formula & space group & system & functional & remark & principal ²⁹Si hyperfine value (smallest in size) [MHz] & principal ²⁹Si hyperfine value (middle in size) [MHz] & principal ²⁹Si hyperfine value (largest in size) [MHz] \\
\hline
beta-Si3N4 & P63/m & C on N's site next to Si on N's site, charge -1, spin 1/2, on the N site with 3 Si at a mean 1.73 Å and the N site with 3 Si at a mean 1.73 Å, about C1 symmetry, nucleus: Si with 3 N at 1.74 to 1.79 Å and 1 C at 1.86 Å, 2.79 Å from the atom with the most spin & HSE & this charge is never the stable one; the isotropic part lacks core polarization & -8.21 & -8.53 & -22.6 \\
4H-carborundum & P63mc & ruthenium substituting for silicon (Ru_Si), 4H polytype, charge +1, spin 1/2, on the hexagonal site of Si, about C1 symmetry, nucleus: Si with 4 C at 1.88 to 1.90 Å, 3.12 Å from the atom with the most spin & HSE & sensitive to the k-mesh; the isotropic part lacks core polarization & -6.71 & -7.04 & -18.4 \\
cubic yttrium sesquioxide & - & pair made of silicon substituting for yttrium and a missing oxygen atom (Si_Y–V_O), charge +2, spin 1/2, on the Y site with 6 O at a mean 2.28 Å, about C1 symmetry, nucleus: Si with 4 O at 1.68 to 1.69 Å, part of the defect, 3.74 Å from the atom with the most spin & HSE & the isotropic part lacks core polarization & 2.51 & 3.40 & 3.45 \\
c-elemental silicon & - & pair made of a substitutional gold dopant and a lithium interstitial defect (Au_Si–Li_i), charge 0, spin 1, about C3v symmetry, nucleus: Si with 4 Si at 2.36 Å, 5.95 Å from the atom with the most spin, mean of 6 alike & HSE & the ground state is unsure; the isotropic part lacks core polarization & -8.60 & -8.87 & -15.4 \\
quartz (silicon(IV) oxide) & P3221 & pair made of hafnium substituting for silicon and a lithium interstitial defect (Hf_Si–Li_i), charge 0, spin 1/2, about C2 symmetry, nucleus: Si with 4 O at 1.60 to 1.63 Å, 3.17 Å from the atom with the most spin, mean of 2 alike & HSE & this charge is never the stable one; the isotropic part lacks core polarization & 1.45 & 1.84 & 2.36 \\
zinc-blende SiGe & F-43m & Ag on Si's site, an ordered alloy, charge 0, spin 1/2, about Cs symmetry, nucleus: Si with 4 Ge at 2.40 to 2.42 Å, 2.4 Å from the atom with the most spin, mean of 2 alike & HSE & not the lowest state that a search found; not HSE06's ground state; may be spin-contaminated; sensitive to the k-mesh; rough, as it's sensitive to the k-mesh; the isotropic part lacks core polarization & 12.8 & 13.5 & 20.2 \\
hexagonal lanthanum sesquioxide & - & pair made of silicon substituting for lanthanum and a hydrogen interstitial defect (Si_La–H_i), charge +1, spin 1/2, about C1 symmetry, nucleus: Si with 4 O at 1.64 to 1.67 Å, part of the defect, 4.07 Å from the atom with the most spin & HSE & this charge is never the stable one; probably depends on the cell's size; the isotropic part lacks core polarization & -13.0 & -13.2 & -14.0 \\
hafnon (hafnium(IV) silicate) & - & pair made of nitrogen substituting for oxygen and nitrogen substituting for oxygen (N_O–N_O), charge +1, spin 1/2, about C1 symmetry, nucleus: Si with 3 O at 1.62 Å and 1 N at 1.76 Å, 2.56 Å from the atom with the most spin & HSE & a lower, rearranged state exists; the isotropic part lacks core polarization & -55.2 & -56.0 & -75.6 \\